Crystal & Space group & System & Theory & Calculated VBM–CBM gap [eV] \\
\hline
MgZn3Se3Te & Pmm2 & on the lattice of CdZn3Se3Te & HISS & 2.5 \\